Calculated properties

| crystal | space group | case | functional | remark | log10 of the solubility in Ar atoms per host atom (100 °C) | log10 of the solubility in Ar atoms per host atom (400 °C) | log10 of the solubility in Ar atoms per host atom (800 °C) |
|---|---|---|---|---|---|---|---|
| CoSi₂ | Fm3̄m | Ar interstitial, kick-out configuration with Ar on the Co site, P_Ar = 1 bar, in the absence of compound formation | RPBE on rescaled r²SCAN geometries | not checked against measurements | -108.7 | -63.1 | -41.9 |